alpha-quartz SiO₂, Se_O, charge -1, spin 1/2, about C1 symmetry, nucleus: Se with 2 Si at 2.15 to 2.43 Å, part of the defect, 2.43 Å from the atom with the most spin | HSE (remark: this charge is never the stable one; the isotropic part lacks core polarization; in a test radical the isotropic part was over 25% off the all-electron value) | selenium-77 isotropic hfcc: 217 MHz | anisotropic ⁷⁷Se hyperfine coupling constant b (A∥ = a + 2b): 125 MHz
monoclinic InGaZnO₄ [No. 10], Se_O, Ga and Zn ordered in rows, charge +1, spin 1/2, on the O site with 2 Ga and 2 Zn at a mean 2.03 Å, about Cs symmetry, nucleus: Se with 2 Ga at 2.33 Å and 2 Zn at 2.35 to 2.51 Å, part of the defect and with the most spin | DD-PBE0 on HSE06 geometries (remark: this charge is never the stable one; the isotropic part lacks core polarization) | selenium-77 isotropic hfcc: 60.7 MHz | anisotropic ⁷⁷Se hyperfine coupling constant b (A∥ = a + 2b): 335 MHz